{"formula": "elementary step MoO2F2* + H* → MoO2F* + HF* on Mo(110)", "xc": "RPBE//rev-vdW-DF2", "remark": "only an estimate, as no saddle converged", "activation barrier from the separately adsorbed reactants [eV]": 2.00}
{"formula": "the reaction Sc(CH3CH(CH2)CH3)Cl2* + H* → ScCl2* + CH3CH(CH3)CH3* on Al/Sc-terminated Al3Sc(111)", "xc": "optB88-vdW//rev-vdW-DF2", "remark": "the same calculation in rev-vdW-DF2 missed its lab check; the saddle is only one stage's, and another may be higher; DFT didn't follow the whole path", "activation barrier from the separately adsorbed reactants [eV]": 0.79}